When Sc3InO (space group Pm-3m) (+1% uniaxial strain along [111]) is calculated with LAK, the volume is 18 Å³/atom.

We ran PBEsol on IrNiCu9Al (space group P3m1) and found that its volume is 12 Å³/atom.